the reaction CH3C(O)2CHC(CH3)O* → CH3C(CH)O* + CH3C(O)O* on Ru(0001); harmonic transition-state theory on optB88-vdW//rev-vdW-DF2 (remark: the same calculation in rev-vdW-DF2 missed its lab check on barriers); log10(k1/s⁻¹), forward step, T = 200 °C 10.6; log10(k1/s⁻¹), forward step, T = 300 °C 11.2; log10(k1/s⁻¹), forward step, T = 400 °C 11.6; log10 of the backward rate constant in site⁻¹ s⁻¹ at 300 °C and unit coverages -1.7
bare Si(100), with buckled dimers (p(2×2)), N atom (in C2H6N; bonded to 2 C, and to Si of the surface) of the adsorbed product of the step SiMe3(NMe2) → SiMe3* + NMe2*, coverage 0.85 per nm²; r2SCAN ΔSCF on r2SCAN+rVV10 geometries (remark: not checked against measurements; the product may have lower forms); N 1s core-level shift relative to N bonded to 2 C and one Si in gas-phase SiMe3(NMe2) -0.64 eV; initial-state term of the nitrogen 1s core-level shift (CLS), taking nitrogen bonded to 2 C and Si in an isolated (CH₃)₃SiN(CH₃)₂ molecule as zero 1.35 eV; relaxation contribution to the N 1s XPS chemical shift (referenced to N with 2 C and one Si as bonded neighbors in TMSDMA vapor) -1.99 eV
aqueous conversion of [Pb(H2O)6]²⁺ (distorted pentagonal pyramidal, singlet) to [Pb(H2O)5]²⁺ (square pyramidal, singlet), balancing H2O in the liquid state; ωB97M-V/SMD//B3LYP-D4 with no outer waters (remark: not checked against measurements); Gibbs energy change under standard-state conditions at 25 °C -4.6 kJ mol⁻¹
α-quartz SiO2 (space group P3221), Ag on Si's site, in its lowest form at each charge; DD-r2SCAN (remark: depends on the cell's size; not checked against measurements); lowest diagonal component of the elastic dipole tensor in its principal axes, for charge state -1 and a Fermi level at the valence band edge (positive if it swells the crystal) 2.7 eV; intermediate principal value of the elastic dipole tensor (positive = expansive) for charge state -1, Fermi level at the VBM 2.9 eV; highest principal component of the elastic dipole tensor, P_max (charge state -1, Fermi level at the valence band maximum, positive for expansion of the host) 18.1 eV
SiMe3(NHSiMe3) adsorbed on bare Rh(111), coverage 1.01 per nm², intact; vdW-DF2 (remark: the same calculation in r2SCAN+rVV10 missed its lab check; at best metastable, as a reacted form is lower in r2SCAN+rVV10); adsorption energy, defined as E(adsorbate/surface) − E(surface) − E(free adsorbate) -0.72 eV
Al(CH₃)Cl₂ on Mo(321); rev-vdW-DF2 (remark: this method missed its lab check on binding energies; some starts fell apart, so it may be short-lived); ΔG of adsorption at 200 °C and a pressure of 10 Pa, harmonic adsorbate model -1.76 eV; ΔG of adsorption at 300 °C and a pressure of 10 Pa, harmonic adsorbate model -1.48 eV; ΔG of adsorption at 400 °C and a pressure of 10 Pa, harmonic adsorbate model -1.21 eV
a Ge dangling bond (backed by two Ge and one O) near the interface of GeO2 on Ge(001), 0.9 Å into the Ge from interface 1, total charge 0, reaction: Ge-H + H′2 → Ge-H′ + HH′; RPBE (remark: one path at one site in one model; an end point may not be fully relaxed; the path dips below its end; not checked against measurements); relative energy of the final state (zero = neutral passivated site alone + H₂ gas) 0.51 eV
baddeleyite-type HfO₂, Al substitutional on Hf (Al_Hf), q = +1; GGA-PBEsol (remark: rough, as a distortion around the defect is nearly unstable); on-site spring constant k_min of aluminum in the most compliant direction 11.3 eV/Å²; middle eigenvalue of the on-site force-constant matrix of Al 19.8 eV/Å²; on-site force constant of Al along the stiffest direction 23.5 eV/Å²
TaHCp2 adsorbed on N-terminated ε-TaN(10-11); RPBE//rev-vdW-DF2 (remark: the same calculation in rev-vdW-DF2 missed its lab check; a pose with a barely broken bond is lower; some starts fell apart, so it may be short-lived); formation energy, ΔE_form, using solid Ta, CH₄ gas and H₂ gas as references 11.41 eV
an isolated pair of neutral Tc and Cd atoms, lowest electronic state found, relative to the separate atoms; scalar-relativistic r2SCAN (remark: not checked against measurements; r2SCAN's free Tc atom has a configuration that isn't the lowest in CCSD(T)); potential energy of interaction with the atoms 1.8 Å apart 8.265 eV; potential energy of interaction with the atoms 2 Å apart 3.274 eV; potential energy of interaction with the atoms 2.2 Å apart 0.974 eV; potential energy of interaction with the atoms 2.4 Å apart -0.087 eV; potential energy of interaction with the atoms 2.6 Å apart -0.466 eV
InSb (space group F4̄3m), under uniaxial tension along [100], all other stress components relaxed; HSE06 on r2SCAN geometries (remark: the same calculation in r2SCAN missed its lab check); theoretical tensile strength (estimated at the strain of the r2SCAN stress peak) 10.9 GPa
wurtzite ZnO (space group P63mc), Sn on Zn's site, charge +1, spin 1/2, about C3v symmetry, nucleus: Sn with 4 O at 2.01 to 2.02 Å, part of the defect and with the most spin; HSE (remark: probably depends on the cell's size; the isotropic part lacks core polarization); ¹¹⁹Sn isotropic hyperfine parameter -8638 MHz; anisotropic part (A∥ − a)/2 of the ¹¹⁹Sn hyperfine interaction -0.79 MHz
AlF adsorbed on CoAl(110) exposing both Al and Co atoms; RPBE//rev-vdW-DF2 (remark: the same calculation in rev-vdW-DF2 missed its lab check); energy of adsorption (negative = exothermic) -2.54 eV; formation energy, ΔE_form, using solid Al, HF gas and H₂ gas as references -2.49 eV
w-Al₀.₆₇Sc₀.₃₃N with 4.17% P on the anion sublattice, fully relaxed, single Al₃₂Sc₁₆P₂N₄₆ SQS, single domain; r2SCAN+rVV10 (remark: this method missed its lab check); piezo coefficient d33 14.8 pm/V; piezo coefficient d31 -5.4 pm/V; piezo coefficient d15 -2.6 pm/V; d33,f (clamped film, along c) 9.18 pm/V
*TaH₃ → *TaH₂ + *H on TaSi₂(101̄2) (Si-terminated); RPBE//rev-vdW-DF2 (remark: this method puts whole depositions too far uphill; the surface itself rearranges); energy change of the surface reaction, each species adsorbed on its own -0.05 eV
hydroxylated α-Al2O3(0001), with 15.3 bridging OH per nm², band of the O-H stretch of hydrogen-bonded OH bonded to two Al (2 modes per cell) at the reacting site before the step O-H* + MoCl5 → O-MoCl4* + HCl, 1.4 nm² cell; GGA-PBEsol (remark: not checked against measurements; rough, from few k-points); per-cell infrared absorption intensity summed over x and y in the surface plane 1400 km/mol
β-Si3N4(0001) with 6.0 NH2 and 6.0 NH per nm², etch step (*N)HfF3 + H2O(g) → *NH + HfF3(OH)(g) (H2O breaking the last Hf-N back bond; once the site has reacted with 2 HF; Hf in place of the reacting Si atom; the site also has a dative bond to *NH2), 1.50 nm² cell; rev-vdW-DF2//r2SCAN+rVV10 (remark: not checked against measurements); reactant adsorption energy (negative if bound) -0.44 eV; ΔE_rxn with reactants and products at infinite separation 0.81 eV; ΔE_rxn from isolated reactants to adsorbed products (before desorption) -0.78 eV; desorption energy E_des of the volatile product 1.59 eV
amorphous oxide of In and Ga in the atomic ratio 1:1, O atom (bonded to 2 In and 1 Ga; 2.63 Å from the defect) at an O vacancy holding one H (charge -1; as H on metal; the missing O was bonded to 3 In and 1 Ga; nearest metals Ga at 1.7 Å, In at 1.8 Å, In at 2.5 Å, Ga at 3.6 Å and Ga at 3.7 Å); r²SCAN (remark: such values missed their lab check; a learned potential made the glass; metals trap two of the electrons, and in HSE06 such forms are almost never as stable as charge +1); C_Q(¹⁷O) 5.54 MHz; quadrupolar asymmetry 0.09
the reaction Al(CH3CH(CH2)CH3)2(Me-amd)* → Al(CH3CH(CH2)CH3)(Me-amd)* + CH3CH(CH2)CH3* on Al/Ni-terminated NiAl(110), Me-amd: N,N'-dimethylacetamidinate; harmonic transition-state theory on r2SCAN+rVV10//rev-vdW-DF2 (remark: the same calculation in rev-vdW-DF2 missed its lab check on barriers); log10(k1/s⁻¹), forward step, T = 200 °C 10.7; log10(k1/s⁻¹), forward step, T = 300 °C 11.1; log10(k1/s⁻¹), forward step, T = 400 °C 11.5; log10 of the backward rate constant in site⁻¹ s⁻¹ at 300 °C and unit coverages 6.6; log10 of the reactive sticking coefficient at 300 °C 0.0
gas-phase dissociative ionization e⁻ + SiH(NEt2)2 → SiH(NEt2)⁺ + NEt2 + 2 e⁻; PBE0-D3(BJ)//ωB97X-D3(BJ) (remark: not checked against measurements); Eth (thermochemical, 0 K) 9.86 eV
BF₃ on the bare iridium (111) surface, molecularly adsorbed at 0.98 per nm²; r2SCAN+rVV10 (remark: this method missed its lab check); adsorption energy, defined as E(adsorbate/surface) − E(surface) − E(free adsorbate) -0.33 eV
a-InGaZnO₄ obtained at a quenching rate of 270 K ps⁻¹, O atom (bonded to 3 In and 1 Zn; 3.37 Å from the defect) at an O vacancy holding two H (charge 0; as two H on metals; the missing O was bonded to 2 In and 2 Zn; nearest metals Zn at 1.8 Å, Zn at 2.0 Å, In at 2.2 Å, Ga at 3.4 Å and Ga at 3.5 Å); LAK on r2SCAN geometries (remark: such values missed their lab check; a learned potential made the glass; includes a lasting rearrangement of the glass); C_Q(¹⁷O) -2.03 MHz
single Ca atom on defective monolayer h-BN (free-standing, single N vacancy); HSE06+rVV10 on r2SCAN+rVV10 geometries (remark: the same calculation in r2SCAN+rVV10 missed its lab check); E_bind at the most favourable binding site, free-atom reference, positive when bound 1.23 eV; relative energy of the permeation transition state (reference: isolated atom) 2.52 eV; lowest-energy-site energy with respect to an adatom on the pristine monolayer -1.01 eV; energy at the top of the pass-through path measured from the adatom state on the pristine monolayer 2.74 eV
gaseous SiH2I2, name: diiodosilane; CCSD(T)//ωB97X-D3(BJ) (remark: not checked against measurements); adiabatic ionisation potential (AIP) for forming the rearranged cation 9.33 eV; adiabatic electron affinity Eea 1.11 eV; first VDE of the corresponding monoanion 2.43 eV